| Compound | Symmetry | Case | Functional | E_ads of NH3 (HSE06) [eV] |
|---|---|---|---|---|
| AgFeS2(100) surface | No. 33 | slab: large | the study of adsorption in HSE06 (starting from r2SCAN's structures) | -1.33 |
| ScAlO3(100) surface | No. 12 | - | the study of adsorption in HSE06 (starting from r2SCAN's structures) | -0.64 |
| Bi12MnO20 | I222 | (110) surface, slab: large | the study of adsorption in HSE06 (starting from r2SCAN's structures) | -0.49 |